Calculated properties

| Crystal | Symmetry | Case | Theory | Remark | min. optical phonon freq. at Γ (imag. as negative) [cm⁻¹] |
|---|---|---|---|---|---|
| In<sub>2</sub>AgAsS<sub>2</sub> | I-4m2 | at a pressure of 1 GPa | r²SCAN | - | 34.89 |
| CoCa<sub>3</sub>C<sub>4</sub> | C2/m | ε<sub>biax</sub> = +1% in the (100) plane | PET-OMat-S (machine-learned potential) | doubtful: it relaxed to a cell whose proportions differ from the given one's by over 8% | 102.2 |
| TaAlO<sub>4</sub> | F-43m | - | HSE06 | - | 59.72 |
| chalcopyrite AgInS2 | I-42d | +2% uniaxial strain along [100] | r²SCAN | - | 30.62 |